First-principles data

| formula | symmetry | theory | formation energy per atom [eV atom⁻¹] |
|---|---|---|---|
| HfCuIn | No. 186 | optB88-vdW | -0.1 |